PBE0-D3(BJ)//ωB97X-D3(BJ) gives the gas-phase dissociation Ge(iPr)Cl3 → GeCl3 + iPr (remark: not checked against measurements) a bond dissociation energy at 0 K of 3.01 eV.
PBEsol on r2SCAN+rVV10 geometries gives the 180° domain wall parallel to (10-10) in Ga0.870Sc0.130N (wurtzite, P6_3mc) (inversion boundary IDB* with zigzag structure, one sample of random alloy disorder on 216 sites) (remark: not checked against measurements) a wall energy of 253 mJ/m² and a mean barrier for the wall to move one step, held flat of 472 mJ/m².
DFT-LDA gives a 4-layer stack of MoSi2N4 in AbBcBbA BcCaCcB CaAbAaC AbBcBbA stacking (stacking written from the bottom layer up, anion sites capitalized) (remark: not checked against measurements) a valence band maximum relative to the vacuum above of -5.136 eV and a conduction band minimum relative to the vacuum above of -3.813 eV.
HSE06 on r2SCAN+rVV10 geometries gives layered hexagonal AlN co-doped with 12.5 cat% Mg and 4.17 cat% Mo, held flat (fully relaxed, single Al40Mg6Mo2N48 SQS) (remark: not checked against measurements) a highest filled level relative to the wurtzite phase's (aligned at the anions) of 0.49 eV and a lowest empty level relative to the wurtzite phase's (aligned at the anions) of -0.07 eV.
rev-vdW-DF2 predicts that CF4 on Cu(111) (remark: this method missed its lab check on binding energies) has a harmonic free energy of adsorption at 10 Pa (200 °C) of 0.91 eV, a harmonic free energy of adsorption at 10 Pa (300 °C) of 1.11 eV and a harmonic free energy of adsorption at 10 Pa (400 °C) of 1.31 eV.
r2SCAN meta-GGA gives a Ga atom (bonded to 5 O; 2.94 Å from the defect) at an O vacancy holding one H (charge -1; as H on metal; the missing O was bonded to 3 Ga; nearest metals Ga at 1.3 Å, Ga at 1.6 Å, Ga at 2.6 Å, Ga at 3.5 Å and Ga at 3.5 Å) in amorphous Ga2O3 (remark: not checked against measurements; a learned potential made the glass; metals trap two of the electrons, and in HSE06 such forms are almost never as stable as charge +1; without the cell's charged background, about 0.2 eV higher per unit of positive charge; with the core hole its sign may differ) an initial-state Ga 1s binding-energy shift (relative to its element's mean in the defect-free film) of -0.24 eV and an initial-state Ga 1s binding-energy shift (relative to the same atom without the defect) of -0.07 eV.
r2SCAN+rVV10 predicts that polar orthorhombic (space group No. 29) ZrO2 co-substituted with Al (6.25% of cation sites) and Si (3.12% of cation sites) plus compensating O-site vacancies (1.56% of O sites) (fully relaxed, single Zr29Al2SiO63 SQS) (remark: not checked against measurements; the polar phase is strongly distorted) has a Hill bulk modulus of 199 GPa and a Hill shear modulus of 77 GPa.
r2SCAN+rVV10 predicts that the reaction MeSH → SMe* + H* (by S-H scission, opening one of the surface's Si-N bonds; MeSH = methanethiol) on a-Si3N4 with an areal density of 4.3 per nm² for NH2 and 4.3 per nm² for NH (surface cell area 1.16 nm²) (remark: its edge-sharing tetrahedra may be unusually reactive; one patch of a glass that a learned potential made; the slab has a lower form) has a length of the new H-N bond in the product of 1.01 Å and a length of the new S-Si bond in the product of 2.17 Å.
r2SCAN+rVV10//rev-vdW-DF2 gives the reaction 4/3 Al(N(CH3)2)3(g) + 1/2 [RhCl(PF3)2]2(g) → RhAl(s) + 1/3 AlCl3(g) + 2 PF3(g) + 4 CH3NCH2(g) + 2 H2(g) (remark: this method missed its lab check, putting depositions too far uphill) an electronic reaction energy of 4.61 eV, a reaction free energy with each gas at 1 bar (200 °C) of -0.99 eV, a reaction free energy with each gas at 1 bar (300 °C) of -1.98 eV and a reaction free energy with each gas at 1 bar (400 °C) of -2.97 eV.
ωB97X-D3(BJ) predicts that gaseous IrOCl3 (name: trichlorooxoiridium) has a Ir-O distance of 1.657 Å, a Ir-Cl distance (center to ligand) of 2.220 Å, a Cl-Ir-Cl angle of 98 degrees, a smallest Cl-Ir-O angle of 119 degrees and a largest Cl-Ir-O angle of 120 degrees.
transition-state theory on rev-vdW-DF2//r2SCAN+rVV10 predicts that the reaction Mo(C6H6)2 → C12H11Mo* + H* (by C-H scission) at a full inhibitor layer of bis(dimethylamino)dimethylsilane (bound by SiMe2(NMe2)2 → SiC6H17N2* + ½ H2; 2.0 per nm²), less one molecule per cell, on bare Mo(110) slab (supercell area 1.54 nm², p_gas = 10 Pa) (remark: not checked against measurements; an unconfirmed saddle; its electronic state is in doubt; the inhibitors move aside, over an unknown barrier; with estimated vibrations) has a log10 of the reverse rate constant in s⁻¹ (250 °C) of 12.3.
r2SCAN+rVV10 predicts that MgO in the rock-salt structure with Be occupying 1 of the 16 Mg sites in the cell ((001) film coherently strained to TiN, space group Cm) (remark: not checked against measurements) has a share of O in the valence band edge of 0.98, a share of O in the conduction band edge of 0.50, a share of Mg in the conduction band edge of 0.43 and a share of Be in the conduction band edge of 0.06.
ωB97M-V with measured sublimation enthalpies and rev-vdW-DF2's formation energy of the solid predicts that the reaction TaI5(g) + 13/8 Si2Cl6(g) + 39/8 H2(g) → TaSi2(s) + 5/4 SiI4(g) + 39/4 HCl(g) (remark: this method missed its lab check) has a reaction enthalpy at 298 K of 5.09 eV.
ωB97M-V//ωB97X-D3(BJ) gives the gas-phase reaction MoOCl4 + Si(OOH)(OSiH3)3 → MoO(OOSi(OSiH3)3)Cl3 + HCl (second reactant: a molecular model of a hydroperoxide; surface modeled: silica) a Eckart tunneling factor at the highest transition state (100 °C) of 1.5, a Eckart tunneling factor at the highest transition state (200 °C) of 1.3, a Eckart tunneling factor at the highest transition state (300 °C) of 1.2 and a Eckart tunneling factor at the highest transition state (400 °C) of 1.1.
r2SCAN+rVV10 on rescaled rev-vdW-DF2 geometries gives the Ru(10-10) slab with a single F-for-Ru substitution at 0.7 Å depth (F shifts off the site during geometry optimization) (remark: the same calculation in rev-vdW-DF2 missed its lab check on pure metals; metastable, as the impurity lies lower away from the site) a substitution energy (F taken from gaseous HF minus ½ H2, Ru returned to solid Ru) of 0.93 eV and a segregation energy (from the like site 4.6 Å deep, negative if this site is favored) of -3.45 eV.
LAK on r2SCAN geometries predicts that an O atom (bonded to 2 In and 1 Ga; 3.94 Å from the defect) at an O vacancy holding one H (charge -1; as H on metal; the missing O was bonded to 3 In; nearest metals In at 2.1 Å, In at 2.2 Å, In at 2.3 Å, In at 2.6 Å and In at 3.6 Å) in amorphous oxide with a metal composition of In:Ga:Zn = 10:1:1 (remark: such values missed their lab check; a learned potential made the glass; it may ionize in a larger cell; metals trap two of the electrons, and in HSE06 such forms are almost never as stable as charge +1) has a quadrupole coupling C_Q of ¹⁷O of 4.62 MHz.
r2SCAN meta-GGA gives Li solute atom at an Zn lattice site near the I2 SF on (0001) of ZnO (space group No. 186) (q = -1) (remark: not checked against measurements) a segregation energy (on the site nearest the fault plane, negative if bound, from the side of the polar fault on which the guest's energy is lower) of 0.076 eV and a segregation energy (on the lowest site near the fault, negative if bound, from the side of the polar fault on which the guest's energy is lower) of 0.009 eV.
r2SCAN+rVV10 predicts that a superlattice built from repeated rutile TiO2/SnO2 (110) bilayers (repeating sequence of 3 then 1 cation planes, unstressed cell) (remark: not checked against measurements; the rutile cell can't hold a distortion that may lower it) has an energy relative to 0.75 rutile TiO2 + 0.25 rutile SnO2 of 78.5 meV per formula unit.
harmonic transition-state theory on RPBE//rev-vdW-DF2 predicts that the surface reaction CH2NCH2* → CH2NCH* + H* on the Ni-terminated δ-Ni2Si(100) surface (axes b < a < c) has a log10 of the forward rate constant in s⁻¹ (200 °C) of 4.7, a log10 of the forward rate constant in s⁻¹ (300 °C) of 6.2, a log10 of the forward rate constant in s⁻¹ (400 °C) of 7.3 and a log10 of the backward rate constant in s⁻¹ (300 °C, per site at unit coverages) of 6.7.
rev-vdW-DF2 predicts that Ir(CH3C(O)CC(CH3)O)(C2H4)2(ads) on Ir(111) (remark: some starts fell apart, so it may be short-lived) has a shortest bond from adsorbate Ir to surface Ir of 2.66 Å, a shortest bond from adsorbate C to surface Ir of 2.07 Å, a shortest bond from adsorbate O to surface Ir of 2.10 Å, a longest Ir-C bond length within the adsorbate of 2.17 Å, a longest C-C bond length within the adsorbate of 1.52 Å and a Ir-O bond length within the adsorbate of 2.32 Å.
ωB97M-V//ωB97X-D3(BJ) gives gaseous GaH3(NHMe2) (name: (dimethylamine)trihydridogallium) (remark: not checked against measurements) a vertical ionization energy of 9.85 eV and an adiabatic ionization energy (the cation is in loosely held pieces) of 8.12 eV.
r2SCAN meta-GGA predicts that a Ga atom (bonded to 4 O; to 5 O without the defect; 3.93 Å from the defect) at an O vacancy (charge 0; the missing O was bonded to 1 In and 2 Ga; nearest metals Ga at 1.2 Å, In at 1.9 Å, Ga at 2.1 Å, Ga at 3.3 Å and Zn at 3.4 Å) in amorphous oxide with a metal composition of In:Ga:Zn = 2:1:2 (remark: not checked against measurements; a learned potential made the glass; it may ionize in a larger cell; with the core hole its sign may differ) has an initial-state Ga 1s binding-energy shift (relative to its element's mean in the defect-free film) of 0.05 eV and an initial-state Ga 1s binding-energy shift (relative to the same atom without the defect) of -0.22 eV.
ωB97M-V/C-PCM//B3LYP-D4 with no outer waters predicts that the aqueous equilibrium [In(H3SiO4)(H2O)5]²⁺ + H3SiO4⁻ ⇌ [In(H3SiO4)2(H2O)4]⁺ + H2O (ligand, in any protonation state: silicate) (remark: the same calculation in ωB97M-V/SMD missed its lab check) has a log10 of the binding constant at 25 °C of 22.9.
r2SCAN on r2SCAN+rVV10 geometries predicts that a Mo atom (in MoO2; bonded to 2 O, and to 2 O of the surface) of the adsorbed product of the step O-H* + O-MoO2Cl* → (O)2MoO2* + HCl (earlier: MoO2Cl2 binds at O-H and loses Cl as HCl) on Si(100)-(2×1), with one OH and one H on each dimer, and every OH on the same side of the row (coverage 0.85 per nm²) (remark: the product may have lower forms; less sure, as electrons probably drifted into a level that the hole pulls down) has a Bader charge of Mo (with the core hole, counting its charge) of 2.31 e and an adsorbate's gain of Bader electrons with the core hole (which overstates the charge transfer) of 0.83.
r2SCAN molecular dynamics predicts that the recoil ejection of N from the surface of pristine AlN(10-10) (kick 25° from the outward normal at a random open azimuth to the N atom, which has 3 N-Al bonds to the surface and is outermost, 0.93 nm² cell at 0 K) (remark: not checked against measurements) has an outward kinetic energy left to the N once it has escaped (estimated after a recoil of 10.47 eV) of 0.54 eV and an outward kinetic energy left to the N once it has escaped (estimated after a recoil of 14.2 eV) of 3.99 eV.
PBEsol on HSE06 geometries gives a defect pair of an interstitial Cu atom and B incorporated on the Si sublattice (Cu_i–B_Si) in alpha-quartz SiO2 (space group No. 154) (charge +1, spin 1/2, about C1 symmetry, nucleus: Cu with 3 O at 1.84 to 2.00 Å and 1 B at 2.53 Å, part of the defect and with the most spin) (remark: transition-metal guests' couplings missed their lab check; the orbital term is left out, and may be large) an axial ⁶³Cu hyperfine coupling b (A∥ = a + 2b) of -208 MHz.
r2SCAN with HSE06 band edges predicts that C incorporated on the Ti sublattice (C_Ti) in anatase TiO2 (space group No. 141) (atoms exchanged with reservoirs of the pure elements) (remark: not checked against measurements) has a formation energy with Fermi level in mid gap of 7.84 eV and a most stable charge with Fermi level in mid gap of 0.00 e.
a collision-limit estimate on CCSD(T)//PBE0-D3(BJ) predicts that the gas-phase reaction PF5 → PF4 + F (remark: not checked against measurements) has a log10 of an upper bound on the high-pressure rate constant in s⁻¹ (200 °C) of -42.6, a log10 of an upper bound on the high-pressure rate constant in s⁻¹ (300 °C) of -32.0 and a log10 of an upper bound on the high-pressure rate constant in s⁻¹ (400 °C) of -24.5.
HSE06 (relaxed in HSE06) predicts that a-Ga-Zn-O (Ga:Zn = 1:5) containing an F_i defect (site occupied as fluoride at defect charge -1, F shared by two Zn cations 1.98 and 2.08 Å away, electron chemical potential at the CBM, ½F2 reference state) (remark: a learned potential made the glass; not checked against measurements; one site in one model) has a formation energy (charge -1) of -3.09 eV.
r2SCAN+rVV10 predicts that a hydroxylated bixbyite Y2O3(111) slab with 3.1 OH_br per nm² plus 0.5 adsorbed HF per nm² (1.94 nm² supercell) has a mean Bader charge (added F bonded to 3 Y) of -0.86 e and a mean F-Y bond length (added F bonded to 3 Y) of 2.480 Å.
HSE06 hybrid DFT predicts that As incorporated on the Ba sublattice (As_Ba) in tetragonal BaTiO3 (remark: the perfect host is probably unstable at 0 K; a further charge may be stable) has a lowest stable charge of 0.00 e.
scalar-relativistic ωB97M-V gives an isolated pair of neutral Rh and Bi atoms (lowest electronic state found, classical scattering by the repulsive part of the potential, by centre-of-mass energy) (remark: not checked against measurements) a momentum-transfer cross section (at 100 eV) of 5.76 Å², a momentum-transfer cross section (at 300 eV) of 3.80 Å², a momentum-transfer cross section (at 1000 eV) of 2.18 Å² and a momentum-transfer cross section (at 3000 eV) of 1.22 Å².